DFT-r2SCAN run on potassium palladium telluride K2PdTe2 (#36) finished: magnetic moment = 0.00 μ_B/atom
DFT-r2SCAN run on Cs4P2O7 (#8) finished: magnetic moment = 0.00 μ_B/atom
PBE0 run on BaPb2F6 (Immm) finished: magnetic moment = 0.00 μ_B/atom
DFT-r2SCAN run on rubidium manganese chromium telluride RbMnCrTe2 (#119) finished: magnetic moment = 0.00 μ_B/atom
DFT-r2SCAN run on intermetallic LiMg2Os3 (#166) finished: magnetic moment = 0.00 μ_B/atom
DFT-r2SCAN run on MoLaN3H2 (#99) (remark: the magnetic order is undecided) finished: magnetic moment = 0.05 μ_B/atom
DFT-r2SCAN run on intermetallic Cs2PdBi2 (#63) finished: magnetic moment = 0.00 μ_B/atom
DFT-PBE run on intermetallic Li3Y3GaAl2 (#189) finished: magnetic moment = 0.00 μ_B/atom
DFT-r2SCAN run on intermetallic BaNiSn3 (#107) finished: magnetic moment = 0.00 μ_B/atom
r2SCAN+rVV10 run on KAlS2 (I-4) finished: magnetic moment = 0.00 μ_B/atom
DFT-r2SCAN run on intermetallic SrIrSn (#189) finished: magnetic moment = 0.00 μ_B/atom
DFT-PBEsol run on vanadium manganese hydride VMn2H2 (#164) finished: magnetic moment = 0.00 μ_B/atom